{"compound": "clean (0001) surface of ruthenium in comparison with amorphous HfO2 bearing 6.7 OH per square nanometer", "system": "initial uptake of HfI4 after the inhibitor 3-hexyne (100 Pa; a layer with a one-molecule gap in each cell wherever it stays), precursor at 10 Pa", "method": "transition-state theory on r²SCAN+rVV10 (no better than guessing on published processes)", "remark": "this method missed its lab check on sticking probabilities; first steps on ideal surfaces, not a film's selectivity; one patch of a glass that a learned potential made; this approach missed its lab check on selectivity; uptake on HfO2 may be too high; uptake on Ru(0001) is rough", "log10 of the relative uptake rate on Ru(0001) versus HfO2 at 150 °C": -3.5, "log10 of the relative uptake rate on Ru(0001) versus HfO2 at 250 °C": -3.7, "log10 of the relative uptake rate on Ru(0001) versus HfO2 at 350 °C": -3.8}